First-principles data

crystal & symmetry & case & theory & remark & result \\
\hline
triclinic C₂₆H₂₆Br₂N₂Se₃ & P1̄ & - & OFR2 & doubtful: it includes the strain energy of another functional's geometry & formation energy 0.00 eV/atom \\
triclinic C₆H₈N₁₀O₁₀ & P1̄ & +1% biaxial strain in (001), no Poisson relaxation & HSE06+D3 & - & theoretical smallest direct gap 3.648 eV; energy relative to the unstrained cell -0.133 meV/atom; mean in-plane stress, positive in tension 0.613 GPa \\
W3MoCu2Al10 & P4/mmm & - & EAM (force field) & - & volume 16.1 Å³/atom \\
tetragonal CuPTe₃ & P4₂/mnm & -1.5% (001) biaxial strain & r2SCAN & - & lattice constant a 5.575 Å; lattice constant c 17.64 Å; density 5.783 g/cm³; mean distance to the nearest neighbour 2.538 Å; shortest distance from Te to its first shell of neighbours 2.514 Å; longest distance from Te to its first shell of neighbours 2.669 Å \\
orthorhombic Co₄PtNi & Pmm2 & - & EAM (force field) & without LO-TO splitting & highest zone-center phonon 301 cm-1 \\
hexagonal UCoAl₄ & P6̄2m & +1% [0001] uniaxial strain & PBEsol & - & magnetic moment 0.28 μB/atom \\
trigonal MgZn₃SeTe₃ & P3m1 & - & AK13 & - & electron effective mass 0.27 m_e \\
Ti3TaCN & Amm2 & - & MACE-MPA-0 (machine-learned potential) & - & volume 13.0 Å³/atom \\
rhombohedral Li₃VSSe₃ & R3m & - & HSE06 & - & formation energy -1.13 eV/atom \\
Mg2TiVIr2Zn2 & P-4m2 & - & r2SCAN & - & formation energy -0.40 eV/atom \\
monoclinic Ge₃Si₄C₃ & Cm & +1% (100) biaxial strain & r2SCAN & - & density of states within about 0.2 eV of the Fermi level 0.082 states/eV per atom; energy relative to the unstrained cell 1.927 meV/atom; mean in-plane stress, positive in tension 2.155 GPa \\
Co8Pt & I4/mmm & - & r2SCAN & - & transverse speed of sound in a polycrystal 3.074 km/s; elastic Debye temperature 452.9 K \\
triclinic C₁₃H₁₂N₂O₂ & P1̄ & +0.8% (001) biaxial strain & HSE06+D3 & - & theoretical smallest direct gap 3.724 eV; hole mass (harmonic mean over directions) 4.641 m_e; energy relative to the unstrained cell -0.160 meV/atom; mean in-plane stress, positive in tension 0.105 GPa \\
monoclinic Mo₂Ir₃Co₃ & Pm & - & BEEF-vdW & - & magnetic moment 0.25 μB/atom \\
orthorhombic zinc zirconate & Pnma & - & optB88-vdW & - & electron effective mass 0.44 m_e \\
rhombohedral Zr₄Co₂NiZn & R3̄m & - & r2SCAN & - & bulk modulus 143 GPa \\
Au3In4Sn & P4mm & - & PBEsol & - & volume 21.7 Å³/atom \\
NaYPo2 & R-3m & - & PET-MAD-S 1.6 (machine-learned potential) & - & lowest optical phonon at the zone centre (negative if imaginary) 69.89 cm⁻¹ \\
Sr2AuSn & Amm2 & - & PBEsol & - & transverse speed of sound in a polycrystal 1.488 km/s; elastic Debye temperature 157.1 K \\
trigonal AlPSiS & P3m1 & - & DD-RSH-CAM & - & theoretical band gap 2.02 eV \\
Ca2SOCl2 & C2 & - & HSE12s & - & theoretical band gap 3.66 eV \\
CI2OS & P21/c & - & rMS-RPBEl & - & theoretical smallest direct gap 2.066 eV \\
orthorhombic Pt₃Ir₂Al & Cmmm & - & SG4 & - & volume 14.4 Å³/atom \\
cubic Zr₃As₄ & I4̄3d & - & PBEsol & - & formation energy -1.01 eV/atom \\